First-principles data

## gas-phase reaction TiCp2Me2 + H2 → TiCpHMe2 + CpH
ωB97M-V//PBE0-D3(BJ) results
remark: not checked against measurements
one-step activation enthalpy at 298 K relative to the separated reactants: 220.4 kJ/mol
single-step Gibbs energy of the transition state relative to separated reactants at 298 K and 1 bar: 247 kJ/mol
single-step Gibbs energy of the transition state relative to separated reactants at 500 K and 1 bar: 267 kJ/mol
single-step Gibbs energy of the transition state relative to separated reactants at 700 K and 1 bar: 289 kJ/mol

## gas-phase reaction Ir(acac) + H2O → IrH(acac)(OH), acac: acetylacetonate
PBE0-D3(BJ)//ωB97X-D3(BJ) results
remark: the same calculation in ωB97M-V missed its lab check on activation energies
H(TS) − H(separated reactants) at 298 K on the singlet (S = 0) surface: -64.4 kJ/mol

## gas-phase abstraction Ru(Me-amd)2(CO)2 + H → Ru(CH3NC(CH3)NCH2)(Me-amd)(CO)2 + H2, Me-amd: N,N'-dimethylacetamidinate
r2SCAN-D4//ωB97X-D3(BJ) results
remark: the same calculation in ωB97M-V missed its lab check on activation energies
activation enthalpy at 298 K relative to the separated reactants on the doublet surface: -26.8 kJ/mol

## gas-phase reaction ZnMe(NiPr2) → ZnMe(NHiPr) + propene
r2SCAN-D4//PBE0-D3(BJ) results
remark: not checked against measurements
ΔH‡ (298 K), one step: 247.5 kJ/mol

## protonolysis reaction SiHCl3(g) + HCOOH(g) → SiHCl2OCHO(g) + HCl(g)
PW6B95-D3(BJ)//ωB97X-D3(BJ) results
remark: the same calculation in ωB97M-V missed its lab check on activation energies
H(TS) − H(separated reactants) at 298 K on the singlet (S = 0) surface: 62.8 kJ/mol

## gas-phase reaction HfCp(NMe2)3 + NH3 → Hf(NH2)(NMe2)3 + CpH
PBE0-D3(BJ) results
remark: not checked against measurements; the barrier from the reactants' complex may be much higher
one-step activation enthalpy at 298 K relative to the separated reactants: 108.4 kJ/mol
entropy change from separated reactants to the transition state of one step (298 K, 1 bar): -148 J/(mol K)

## the gas-phase protolysis NbCl5 + (CH3)2NNH2 → Nb(CH3N(CH3)NH)Cl4 + HCl
PBE0-D3(BJ)//ωB97X-D3(BJ) results
remark: the same calculation in ωB97M-V missed its lab check on activation energies
H(TS) − H(separated reactants) at 298 K on the singlet (S = 0) surface: -23.8 kJ/mol

## gas-phase reaction TiCp(OMe)3 + SiH4 → TiCpH(OMe)2 + SiH3(OMe)
PBE0-D3(BJ) results
remark: not checked against measurements; the saddle lies below the separated products
one-step activation enthalpy at 298 K relative to the separated reactants: 42.3 kJ/mol
entropy change from separated reactants to the transition state of one step (298 K, 1 bar): -179 J/(mol K)

## gas-phase reaction RuCp(dmpd) + NH3 → Ru(dmpd)(NH2) + CpH, dmpd: 2,4-dimethylpentadienyl
r2SCAN-D4//PBE0-D3(BJ) results
remark: not checked against measurements; the saddle lies below the separated products; the barrier from the reactants' complex may be much higher
one-step activation enthalpy at 298 K relative to the separated reactants: 147.6 kJ/mol

## gas-phase silylation reaction WF6 + SiH4 → W(SiH3)F5 + HF
CCSD(T)//ωB97X-D3(BJ) results
remark: not checked against measurements; its basis overbinds saddles with such heavy atoms, so the barrier is probably too low
H(TS) − H(separated reactants) at 298 K on the singlet (S = 0) surface: 217.9 kJ/mol

## protonolysis reaction Si(CH3)4(g) + HCl(g) → SiCl(CH3)3(g) + CH4(g)
r2SCAN-D4//ωB97X-D3(BJ) results
remark: the same calculation in ωB97M-V missed its lab check on activation energies
H(TS) − H(separated reactants) at 298 K on the singlet (S = 0) surface: 134.4 kJ/mol

## gas-phase abstraction Pt(CH3)2(cod) + H → Pt(CH2)(CH3)(cod) + H2, cod: 1,5-cyclooctadiene
PW6B95-D3(BJ)//ωB97X-D3(BJ) results
remark: the same calculation in ωB97M-V missed its lab check on activation energies
activation enthalpy at 298 K relative to the separated reactants on the doublet surface: 13.6 kJ/mol

## gas-phase protolysis CoCp(CO)2 + HCl → CoCl(CO)2 + CpH
PW6B95-D3(BJ)//ωB97X-D3(BJ) results
remark: the same calculation in ωB97M-V missed its lab check on activation energies
298 K activation enthalpy for the triplet channel measured from the separated-reactant asymptote: 57.3 kJ/mol

## the gas-phase protolysis MoO2Br2 + H2O2 → MoO2(OOH)Br + HBr
CCSD(T)//ωB97X-D3(BJ) results
remark: the same calculation in ωB97M-V missed its lab check on activation energies; its basis overbinds saddles with such heavy atoms, so the barrier is probably too low
H(TS) − H(separated reactants) at 298 K on the singlet (S = 0) surface: 38.0 kJ/mol

## gas-phase reaction Al(N(CH3)2)2(MeCp) → Al(cyclo[C(CH2)CHCHCHCH])(N(CH3)2) + HN(CH3)2
ωB97M-V//PBE0-D3(BJ) results
remark: this method missed its lab check on main-group barriers; the saddle lies below the separated products
enthalpy of activation at 298 K for a single step: 143.5 kJ/mol

## the gas-phase abstraction MoO2Cl2 + H → MoO2Cl + HCl
PW6B95-D3(BJ)//ωB97X-D3(BJ) results
remark: the same calculation in ωB97M-V missed its lab check on activation energies; a lower saddle may exist
activation enthalpy at 298 K relative to the separated reactants on the doublet surface: 4.5 kJ/mol

## the gas-phase reaction MoCl4(PMe3)2 + NH3 → MoCl3(NH2)(PMe3)2 + HCl
PBE0-D3(BJ) results
remark: not checked against measurements; the saddle lies below the separated products; a lower saddle may have been missed; the barrier from the reactants' complex may be much higher
one-step activation enthalpy at 298 K relative to the separated reactants: 44.8 kJ/mol
entropy change from separated reactants to the transition state of one step (298 K, 1 bar): -172 J/(mol K)

## the gas-phase reaction SiI(CH3)3 → Si(CH2)(CH3)2 + HI
RPBE//ωB97M-V results
remark: the same calculation in ωB97M-V missed its lab check on main-group barriers; the saddle lies below the separated products
enthalpy of activation at 298 K for a single step: 252.7 kJ/mol

## gas-phase reaction Te(NiPr2)2 → Te(NHiPr)(NiPr2) + propene
r2SCAN-D4//PBE0-D3(BJ) results
remark: not checked against measurements
ΔH‡ (298 K), one step: 236.6 kJ/mol

## gas-phase reaction GaCl2(O2CH) → GaHCl2 + CO2
r2SCAN-D4//PBE0-D3(BJ) results
remark: not checked against measurements
ΔH‡ (298 K), one step: 142.5 kJ/mol

## the gas-phase protolysis HfI4 + N2H4 → Hf(NH2NH)I3 + HI
r2SCAN-D4//ωB97X-D3(BJ) results
remark: the same calculation in ωB97M-V missed its lab check on activation energies; the saddle lies below the separated products
H(TS) − H(separated reactants) at 298 K on the singlet (S = 0) surface: -24.7 kJ/mol

## gas-phase abstraction Ru(cymene)(tmm) + OH → Ru(cyclo[C(CH(CH3)2)CHCHC(CH2)CHCH])(tmm) + H2O, cymene: p-cymene, tmm: trimethylenemethane
r2SCAN-D4//ωB97X-D3(BJ) results
remark: the same calculation in ωB97M-V missed its lab check on activation energies
activation enthalpy at 298 K relative to the separated reactants on the doublet surface: -73.8 kJ/mol

## the gas-phase reaction Rh(EtCp)(chd) → Rh(cyclo[CH2CHCHCHCHCH]) + cyclo[C(CH2CH3)CHCH2CHCH], chd: 1,3-cyclohexadiene
r2SCAN-D4//PBE0-D3(BJ) results
remark: the same calculation in ωB97M-V missed its lab check on main-group barriers; the saddle lies below the separated products; a bond opens before this saddle, over an unknown barrier
enthalpy of activation at 298 K for a single step: 257.5 kJ/mol

## gas-phase reaction AsH2Et → AsH + C2H6
ωB97M-V//PBE0-D3(BJ) results
remark: not checked against measurements; the products need a change of spin
ΔH‡ (298 K), one step: 198.4 kJ/mol
G_TS − G_reactants at 298 K and 1 bar, single step: 196 kJ/mol
G_TS − G_reactants at 500 K and 1 bar, single step: 195 kJ/mol
G_TS − G_reactants at 700 K and 1 bar, single step: 195 kJ/mol